HSE06 gives TiAg (Pmma) an average DOS within approximately ±0.2 eV of the Fermi level of 0.583 states/eV per atom, a spin polarization near the Fermi level of -8.99 % and a largest atomic spin magnetic moment of 1.278 μB.